Ti₈SnSi₁₅O₄₈ [P1, No. 1] by r2SCANh -> computed energy band gap 4.80 eV
LiBaTeF(102) surface [P4/nmm, No. 129], against: InP by band alignment (HSE06, as a correction to r2SCAN+rVV10) -> HSE06 conduction band offset relative to InP for the most stable surface 2.77 eV, hole barrier height Φh from InP (HSE06, most stable facet) -0.81 eV, lower of the HSE06 electron and hole injection barriers from InP -0.81 eV
Ba₂CoRuO₆ [P6₃/mmc, No. 194] by DFT (r2SCAN) -> calculated density 6.62 g cm⁻³, energy relative to competing phases 51 meV per atom, cohesive energy 5.26 eV per atom
CsIrTe₂ [R3̄m, No. 166] by r2SCAN+rVV10 -> net spin moment 0.00 Bohr magnetons per atom
brownmillerite Ca₂Fe₂O₅ by r2SCAN+U -> minimum swap energy ΔE_swap over pairs of unlike atoms 2.31 eV
Pb₃HgRu₄O₁₄ [R3̄m, No. 166] by DFT (r2SCAN) -> max. atomic moment 1.10 μB, magnetisation μ0M 0.00 T, unsigned degree of spin polarisation at EF 0.00 %, energy advantage of parallel spin alignment over the best alternative arrangement -62 meV per magnetic atom
Tm4MgC2S2Br2 [P-3m1] by r2SCAN+rVV10 -> ΔHf -1.63 eV per atom
L12 PdCu3 [Pm-3m] by DFT (r2SCAN) -> calculated density 9.96 g cm⁻³, energy relative to competing phases -11 meV per atom, cohesive energy 4.04 eV per atom, D(EF) 0.37 per eV per atom